According to scalar-relativistic CCSD(T), the K + Ag system (two neutral atoms in free space) (lowest state found, referenced to the free atoms) (remark: not checked against measurements) has an interaction energy (0.3 Å apart) of 6245.5 eV, an interaction energy (0.35 Å apart) of 4239.7 eV, an interaction energy (0.4 Å apart) of 2962.5 eV, an interaction energy (0.45 Å apart) of 2141.8 eV, an interaction energy (0.5 Å apart) of 1589.2 eV and an interaction energy (0.6 Å apart) of 928.8 eV.
According to B2GP-PLYP-D3(BJ)//ωB97X-D3(BJ), the gas-phase dissociative ionization e⁻ + Ni(OH)(acac) → Ni(acac)⁺ + OH + 2 e⁻ (acac: acetylacetonato) (remark: not checked against measurements) has a thermochemical threshold energy at 0 K of 10.78 eV.